{"compound": "anatase-type TiO₂ with Zr occupying 1 of the Ti sites in 8 formula units", "system": "(101) film at +2% biaxial strain, space group P1, the ideal anatase cell's axes", "method": "LDA", "remark": "the same calculation in PBEsol on the r2SCAN+rVV10 structure missed its lab check", "optical permittivity along a": 6.71, "optical permittivity along b": 6.38, "optical permittivity along c": 5.96}
{"compound": "anatase-phase TiO₂", "system": "(100) film at -0.5% biaxial strain, space group Imma, the ideal anatase cell's axes", "method": "PBEsol on r2SCAN+rVV10 geometries", "remark": "this method missed its lab check", "optical permittivity along a": 6.82, "optical permittivity along b": 6.93, "optical permittivity along c": 6.27}